Calculated properties

At the PBEsol level, Mn substituting for Ir in L12 TaIr3 (Pm-3m) (1 in 24) (remark: doubtful) shows a M_tot per cell of 1.717 μB.

At the TPSS level, a Mg substitutional on Si in α-quartz silica (1 in every 9 substituted) shows a M_tot per cell of 2 μB and a maximum site-projected spin moment of 0.389 μB.

According to LDA, a neutral Al vacancy (site 5 of 5) in triclinic Al5 As3 Ga2 P4 (P1, #1) (supercell size: 28 atoms) (remark: doubtful: the moment doesn't fit the electron count, so bands are partly filled on this k-mesh) has a M_tot per cell of 0.664 μB and a maximum site-projected spin moment of 0.188 μB.

According to vdW-DF2, a Nb substitutional on vanadium in orthorhombic Ni3V2O8 (nickel orthovanadate) (Cmce, #64) (1 in every 4 substituted) has a M_tot per cell of 12 μB and a maximum site-projected spin moment of 1.529 μB.